Computed values

ordered GaTe0.6S0.4 (I4/mmm, no. 139), under 1 GPa | DFT-LDA | density of states within about 0.2 eV of the Fermi level 0.339 states/eV per atom
perovskite-type YRh3B, (110)-plane biaxial strain: +4.5%, cell clamped out of plane | DFT (PBE) | density of states within about 0.2 eV of the Fermi level 0.815 states/eV per atom | energy relative to the unstrained cell 69.35 meV/atom | mean in-plane stress, positive in tension 14.71 GPa